First-principles data

crystal; symmetry; case; method; remark; result
ferroelectric lithium niobate; R3c, rhombohedral; substitutional iridium on the niobium site (IrNb); r2SCAN meta-GGA; -; "Ir–O nearest-neighbour bond length for charge -2 2.02 Å; Ir off-site displacement, q = -2 0.17 Å"
the product complex of the gas-phase ligand exchange W(CH3)F5 + Al(CH3)3 → W(CH3)2F4 + Al(CH3)2F; -; singlet; ωB97M-V//ωB97X-D3(BJ); not checked against measurements; enthalpy at 298 K with respect to the infinitely separated reactants -201.4 kJ mol⁻¹
HfZrO4 (HZO); Pc, monoclinic; substitutional fluorine on the oxygen site adjacent to substitutional carbon on the oxygen site (FO–CO), polar orthorhombic phase, Hf and Zr in alternate (001) planes, charge 0, spin 1/2, on the O site with 1 Hf and 2 Zr at a mean 2.11 Å and the O site with 2 Hf and 2 Zr at a mean 2.19 Å, about C1 symmetry, nucleus: O with 2 Zr at 2.00 to 2.19 Å and 1 Hf at 2.16 Å, 2.81 Å from the atom with the most spin; r²SCAN on HSE06 geometries; "this charge is never the stable one; in a test radical the isotropic part was over 25% off the all-electron value"; "Fermi contact hyperfine coupling a_iso of ¹⁷O -8.83 MHz; ¹⁷O anisotropic hfi parameter (A∥ − a)/2 -3.35 MHz"
Au (gold); -; vacancy-assisted diffusion of substitutional zinc on gold sites, path: the lowest for long-range travel; DFT (PBEsol); "a rival form or path lies close; this method missed its lab check"; "Em(ΔV/V0 = -1.5%, hydrostatic strain) 0.563 eV; Em(ΔV/V0 = +1.5%, hydrostatic strain) 0.493 eV; migration energy at -2% biaxial strain in the (111) plane for the most favorable orientation 0.510 eV; migration energy at +2% biaxial strain in the (111) plane for the most favorable orientation 0.487 eV; lowest migration barrier over all orientations with uniaxial stress along [100] giving -1% strain 0.513 eV; lowest migration barrier over all orientations with uniaxial stress along [100] giving +1% strain 0.488 eV"
amorphous In-Zn oxide (In:Zn = 1:2); -; "Zn atom (neighbours O at 1.93, 1.94, 2.01 and 2.05 Å; nearest metal Zn at 2.85 Å; 2.39 Å from the defect) at interstitial H (charge +1; as a hydroxyl; nearest metals Zn at 2.4 Å, Zn at 2.4 Å, Zn at 2.5 Å, Zn at 2.6 Å and In at 2.8 Å)"; HSE06 ΔSCF on r²SCAN geometries; "not checked against measurements; a learned potential made the glass; without the cell's charged background, about 0.2 eV higher per unit of positive charge"; zinc 2p core-level binding energy minus its mean value in the film without defects 0.37 eV
Ga3AlP4; P-43m; Ti on Al's site, an ordered alloy, with the pure elements as reservoirs; r²SCAN with HSE06 band edges; not checked against measurements; "ΔHf (EF = E_VBM + Eg/2) 0.93 eV; thermodynamically stable charge state at EF = E_VBM + Eg/2 0.00 e"
α-As2Te3; C2/m; interstitial Co; r²SCAN+rVV10 with HSE06 band edges; "a lower state may be missing; spin-orbit coupling matters here, and is left out; less sure for a partly filled d or f shell; a charge may not be stable; this method missed its lab check"; "charge-state transition level (+3/+2) referenced to the VBM 0.11 eV; charge-state transition level (+3/+2) under the CBM 0.65 eV"
O solute at the fcc Al Σ3 (112)[1-10] STGB; -; interstitial, 1.28 solute atoms per nm²; LAK + Landauer transport; "the same calculation in r2SCAN missed its lab check on pure metals' clean boundaries; may not be converged"; "solute-induced increase in specific grain boundary resistance 0.086 fΩ m²; AR 0.437 fΩ m²; mean electron reflectivity 37.8 %; ballistic Landauer conductance per unit area 0.8652 ×10¹⁵ S/m²"
amorphous InGaZnO_x (In/Ga/Zn molar ratio 1/4/1); -; "O atom (bonded to 2 Ga and 1 Zn; 2.76 Å from the defect) at an O vacancy with one H 3.1 Å away (charge -1; as H on metal; the missing O was bonded to 3 Ga; the metals nearest to the vacant site are Ga at 1.6 Å, Ga at 2.3 Å, Ga at 2.6 Å, Ga at 3.0 Å and Zn at 3.2 Å)"; HSE06 on r²SCAN geometries; "such values missed their lab check; a learned potential made the glass; it may ionize in a larger cell; metals trap two of the electrons, and in HSE06 such forms are almost never as stable as charge +1; includes a lasting rearrangement of the glass"; ¹⁷O quadrupolar coupling constant C_Q -5.97 MHz
GaN (P63mc) with B on 1.39% of the Ga sites (6.1×10²⁰ cm⁻³); -; periodic array of neutral dopants, at the undoped r2SCAN lattice, no spin-orbit coupling; r2SCAN meta-GGA; not checked against measurements; number of itinerant carriers in the host bands per dopant 0.00
amorphous In-Zn mixed oxide with a molar In-to-Zn ratio of 5:1; -; "O atom (bonded to 3 In and 1 Zn; 4.00 Å from the defect) at an O vacancy (charge +2; the missing O was bonded to 3 In; nearest metals In at 2.1 Å, In at 2.1 Å, In at 2.7 Å, Zn at 3.0 Å and In at 3.8 Å)"; r2SCAN meta-GGA; "not checked against measurements; a learned potential made the glass; without the cell's charged background, about 0.2 eV higher per unit of positive charge; with the core hole its sign may differ"; "O 1s binding energy shift in the initial-state approximation, relative to the O mean in the pristine film 0.11 eV; initial-state oxygen 1s core-electron binding energy minus that of the same atom without the defect 0.17 eV"
α-AlF3(01-12) at its fivefold-coordinated site; -; reaction Al(tfac)* + F* + Htfac(g) → Al(tfac)2* + HF(g) (tfac = trifluoroacetylacetonate) at a top Al atom (originally bonded to 5 F), 1.92 nm² cell; HSE06-D3(BJ)//r²SCAN+rVV10; "not checked against measurements; a state may be metastable"; ligand uptake energy (negative = exothermic) 0.85 eV
the reaction MoO2I2* → MoOI2* + O* on Mo(110) precovered with 10.7 H per nm²; -; 1.12 nm² cell; rev-vdW-DF2; -; "breaking Mo-O bond distance at the TS 2.59 Å; magnitude of the imaginary frequency at the transition state in the rigid-slab approximation 40 1/cm; net adsorbate charge at the transition state from Bader analysis -2.04 e; ΔE_ZPE‡ for the forward reaction -0.02 eV"
amorphous In-Ga oxide (In:Ga = 2:1); -; nearest metal to an H on metal at interstitial H (charge -1); r²SCAN ΔSCF; "not checked against measurements; a learned potential made the glass; without the cell's charged background, about 0.2 eV higher per unit of positive charge; some sites aren't minima in HSE06; some sites include a lasting rearrangement of the glass; most sites probably have a lower form"; "Ga 2p ⟨ΔEb⟩ over 11 Ga sites (zero at the mean Ga binding energy of the film without defects) -0.33 eV; lowest Ga 2p binding energy shift among 11 Ga sites with respect to the Ga average in the defect-free film -0.63 eV; highest gallium 2p binding-energy shift among the 11 sites occupied by gallium, with that element's mean in the defect-free film taken as zero 0.00 eV; Ga 2p core-level binding energy shift relative to the Ga average in the defect-free film, averaged over the 5 sites bonded to 3 O and 1 H -0.32 eV; Ga 2p core-level binding energy shift relative to the Ga average in the defect-free film, averaged over the 5 sites bonded to 4 O and 1 H -0.28 eV"
O vacancy near the amorphous La2O3/amorphous SiO2 interface; -; 6.0 Å into the amorphous SiO2 from interface 1, at a site bonded to 2 Si; HSE06 hybrid DFT; "one site in one model; this method missed its lab check; includes rebonding"; ΔQ (+2/0) 13.9 amu^½ Å
tetragonal magnesium fluoride; -; platinum interstitial (Pt_i); HSE06 hybrid DFT; "a lower state may be missing; this method missed its lab check on levels"; "zero-phonon line energy E_ZPL for capture of a hole by the defect with charge 0 5.20 eV; E_rel (h⁺ capture at q = 0) 2.17 eV; average phonon energy for hole capture in charge state 0 44 meV; classical hole capture barrier from the configuration coordinate diagram (initial charge 0) 1.06 eV; emission peak energy for radiative hole capture in charge state 0 3.03 eV; emission FWHM at 300 K for hole capture in charge state 0 0.88 eV"
gaseous SiOClBr; -; name: bromochlorooxosilicon; binary-encounter-Bethe (BEB) theory on G0W0 levels//ωB97X-D3(BJ); not checked against measurements; incident electron energy at maximum ionization cross section 72 eV
amorphous Ga-Zn oxide (Ga:Zn = 2:1); -; "Ga atom (bonded to 4 O; 3.72 Å from the defect) at an O vacancy (charge 0; the missing O was bonded to 3 Ga; nearest metals Ga at 1.4 Å, Ga at 1.5 Å, Ga at 2.8 Å, Ga at 3.4 Å and Ga at 3.6 Å)"; r2SCAN meta-GGA; "not checked against measurements; a learned potential made the glass; includes a lasting rearrangement of the glass; with the core hole its sign may differ"; "Ga 1s binding energy shift in the initial-state approximation, relative to the Ga mean in the pristine film -0.29 eV; initial-state gallium 1s core-electron binding energy minus that of the same atom without the defect -0.23 eV"
Sn(NMe2)4 adsorbed on bare Pd(111); -; coverage 0.95 per nm², intact; vdW-DF2; partly dissociated, with a bond stretched by over 18%; d_min(Sn_ads-Pd_surf) 2.82 Å
baddeleyite (zirconia); -; substitutional osmium on the zirconium site (OsZr), charge -3, spin 1/2, about C1 symmetry, nucleus: O with 2 Zr at 2.03 to 2.18 Å and 1 Os at 2.09 Å, 2.09 Å from the atom with the most spin; DD-PBE0 on HSE06 geometries; this charge is never the stable one; "Fermi contact hyperfine coupling a_iso of ¹⁷O 1.90 MHz; ¹⁷O anisotropic hfi parameter (A∥ − a)/2 -1.22 MHz; quadrupolar coupling constant χ of oxygen-17 -2.56 MHz; ∫(ρ↑ − ρ↓) dV over the atom's Voronoi cell 0.012 electrons"
H in place of one Si atom in the top plane of the Si-terminated MnP-type RhSi(011) surface; -; axes b < a < c, H sits at the side of the vacancy, whose formation is included; rev-vdW-DF2; -; "signed vertical distance of H above the clean slab's top atoms -0.02 Å; H displacement from the ideal lattice site 1.05 Å; nearest-neighbor H–Rh distance 1.75 Å; net Bader charge of H -0.17 e; max. host atom displacement 0.15 Å"
amorphous InGaZnO_x (In/Ga/Zn molar ratio 3/1/2); -; "H atom (neighbours Zn at 1.64 Å (which has 3 O), Zn at 1.79 Å (4 O); nearest O at 2.77 and 2.79 Å) at interstitial H (charge -1; as H on metal; nearest metals Zn at 1.6 Å, Zn at 1.8 Å, Zn at 3.0 Å, Zn at 3.6 Å and Ga at 3.7 Å)"; r2SCAN meta-GGA; "such values missed their lab check, which had only other elements; a learned potential made the glass; usually not the lowest form at this charge; includes a lasting rearrangement of the glass"; "C_Q(²H) 0.061 MHz; EFG asymmetry parameter η 0.29"
gaseous Te(NH2)(NHtBu)⁻; -; doublet, anion of: amido(tert-butylamido)tellurium; ωB97X-D3(BJ); -; "net Hirshfeld charge on the Te atom -0.20 e; net Hirshfeld charge on the amido (NH2) group -0.35 e; net Hirshfeld charge of the tert-butylamide ligand -0.45 e; Te Hirshfeld spin population 0.51; spin population of the amido fragment from Hirshfeld analysis 0.23; Hirshfeld spin population on the tert-butylamido ligand 0.25"
4H-silicon carbide; -; substitutional phosphorus on the carbon site adjacent to substitutional magnesium on the silicon site (PC–MgSi), in its lowest form at each charge; r2SCAN meta-GGA; not checked against measurements; "P_min (q = 0), lowest principal value of the elastic dipole tensor Pij (P > 0 for expansion) 18.7 eV; median of the three elastic dipole tensor eigenvalues for the defect with charge 0 (positive when the crystal tends to expand) 25.8 eV; elastic dipole tensor, max. principal value (q = 0, > 0 for expansion) 31.0 eV"
ferroelectric orthorhombic hafnium oxide; -; substitutional scandium on the hafnium site (ScHf), charge 0, spin 1/2, about C1 symmetry, nucleus: Sc with 7 O at 2.11 to 2.31 Å, part of the defect, 2.16 Å from the atom with the most spin; r²SCAN on HSE06 geometries; "not checked against measurements; a lower, rearranged state exists; the electron may be partly the host's own"; ⁴⁵Sc quadrupolar coupling constant CQ 8.97 MHz
4-layer stack of MoSi2N4 in AbBcBbA BcCaCcB CaAbAaC BcCaCcB stacking; -; sites lettered from the bottom, anions in capitals; rev-vdW-DF2; not checked against measurements; "VB edge position relative to E_vac on the upper side -5.429 eV; EC − E_vac,top -3.968 eV"
OH-terminated α-cristobalite SiO2(101) with 4.9 OH nm⁻² as single silanols; -; "reaction O-H* + O-AlMe(OiPr)* → (O)2Al(OiPr)* + CH4 (later ligand exchange; following O-H* + AlMe2(OiPr) → O-AlMe(OiPr)* + CH4; the grafted Al is bonded to one O and one OH of the surface), 1.63 nm² cell"; r²SCAN+rVV10; -; "vacuum-referenced highest occupied level of the reacted slab once any volatile product has desorbed -7.15 eV; E_LUMO − E_vac of the slab after reaction, with any gaseous byproduct removed -1.36 eV; shift in the cell's dipole toward the vacuum after the step and purge of any gaseous product, referenced to the pre-step surface 0.02 e Å"
amorphous In-Ga-Zn oxide (In:Ga:Zn = 2:1:3); -; "O atom (bonded to 3 In and 1 Zn; 2.82 Å from the defect) at an O vacancy (charge 0; the missing O was bonded to 2 In, 1 Ga and 1 Zn; nearest metals In at 1.7 Å, Zn at 1.9 Å, Ga at 2.1 Å, In at 2.7 Å and Zn at 3.7 Å)"; r2SCAN meta-GGA; "not checked against measurements; a learned potential made the glass; with the core hole its sign may differ"; "O 1s binding energy shift in the initial-state approximation, relative to the O mean in the pristine film -0.09 eV; initial-state oxygen 1s core-electron binding energy minus that of the same atom without the defect -0.03 eV"
h-boron nitride; -; substitutional silicon on the boron site adjacent to substitutional aluminum on the boron site (SiB–AlB), at the measured lattice, charge 0, spin 1/2, about C1 symmetry, nucleus: B with 3 N at 1.43 to 1.46 Å, 2.62 Å from the atom with the most spin; r²SCAN on HSE06 geometries; -; "boron-11 quadrupole coupling constant (QCC) 3.72 MHz; ∫(ρ↑ − ρ↓) dV over the atom's Voronoi cell 0.004 electrons"
amorphous InGaZnO_x (In/Ga/Zn molar ratio 1/2/1); -; "O atom (bonded to 1 In, 1 Ga and 1 Zn; 3.68 Å from the defect) at an O vacancy holding two H (charge 0; as two H on metals; the missing O was bonded to 2 Ga and 1 Zn; nearest metals Ga at 1.7 Å, Zn at 2.6 Å, Ga at 2.6 Å, Ga at 3.1 Å and Ga at 3.1 Å)"; LAK on r²SCAN geometries; "such values missed their lab check; a learned potential made the glass; includes a lasting rearrangement of the glass"; ¹⁷O quadrupolar coupling constant C_Q 6.00 MHz
reaction Al(Me-amd)Cl* → AlCl* + Me-amd* on Al-terminated Ni2Al3(10-11); -; Me-amd: N,N'-dimethylacetamidinate; rev-vdW-DF2; this method puts whole depositions too far uphill; energy change of the surface reaction, each species adsorbed on its own 0.08 eV
bare C54-TiSi2(001); -; Si atom (bonded to 4 O, and to Si of the surface) of intact adsorbed Si(OEt)4, coverage 0.64 per nm²; r²SCAN+rVV10; "the thin slab distorts; the surface is metastable, as it has a lower form"; "shortest Si–O bond length 1.66 Å; d_max(Si–O) 1.90 Å; adsorbate–surface Si–Si bond length 2.44 Å; z − z(top heavy atom of the adsorbate-free surface) 2.3 Å"